Calculations on α-In2Se3-type Ga2SSe2 QL, atomic order Se-Ga-S-Ga-Se (bottom first) (uniform polarization reversal at fixed lattice, starting with the fourfold metal below and sixfold above, s is the path length over all atoms) with r²SCAN+rVV10 (remark: not checked against measurements) yield an electrostatic potential difference at s = 2.27 Å (top vacuum minus bottom vacuum) of 0.00 V.